DFT results

## cubic MoC (space group #225)
LDA results
density of states within about 0.2 eV of the Fermi level: 0.641 states/eV per atom
mean Fermi velocity: 5.815 10⁵ m/s

## CoPt2NiSi4 (space group #6)
PBE results
density of states within about 0.2 eV of the Fermi level: 0.265 states/eV per atom

## LiAg7 (space group #225), +1.6% [110] uniaxial strain
PBEsol results
density of states within about 0.2 eV of the Fermi level: 0.276 states/eV per atom

## GaGeSbSe4 (space group #119), at p = 1.5 GPa
LDA results
density of states within about 0.2 eV of the Fermi level: 0.305 states/eV per atom

## Zr2AlN MAX phase
PBEsol results
density of states within about 0.2 eV of the Fermi level: 0.380 states/eV per atom

## PbSrTa2O6 (space group P4/mmm), +1.5% biaxial strain in the (110) plane
vdW-DF-cx results
density of states within about 0.2 eV of the Fermi level: 0.369 states/eV per atom

## SnSiNSb (space group #156), at p = 6 GPa
LDA results
density of states within about 0.2 eV of the Fermi level: 0.214 states/eV per atom
mean Fermi velocity: 5.404 10⁵ m/s

## TiMo2Se6, nanosheet
PBEsol results
density of states within about 0.2 eV of the Fermi level: 0.297 states/eV per atom

## WC-type NbN (space group #187)
revTPSS results
density of states within about 0.2 eV of the Fermi level: 0.101 states/eV per atom
energy relative to the wurtzite structure: -513.6 meV/atom

## NiAuSn6Bi2 (space group #5), -1.5% (010) biaxial strain
PBEsol results
density of states within about 0.2 eV of the Fermi level: 0.451 states/eV per atom
mean in-plane stress, positive in tension: -1.821 GPa

## PtPd2NiSi4 (space group #6), at p = 6 GPa
PBEsol results
density of states within about 0.2 eV of the Fermi level: 0.252 states/eV per atom

## BaInAs (space group #194)
SCAN results
density of states within about 0.2 eV of the Fermi level: 0.491 states/eV per atom